{"formula": "tetragonal PdRb2F5", "sg": "P4/mmm", "case": "(100)-plane biaxial strain: +1.2%", "xc": "GGA-PBEsol", "remark": "without LO-TO splitting", "ω_max(Γ) [cm-1]": 537}